At the r2SCAN+rVV10 level, the etch step F2(g) → F (on a further Si) + F (on its neighbour Si and a further Si), with the surface's Si-Si parted (the first reaction of F2 near the Si-Si back bond of (*Si)2SiF2; once the site has reacted with 1 F2) on Si(111), with one F on each top Si atom (1.15 nm² cell) (remark: an adsorbed atom starts beneath the surface) shows a F-F interatomic distance at the saddle point, a bond the reaction breaks of 1.45 Å and a ν$_{imag}$ of the transition state (lower bound) of 74 1/cm.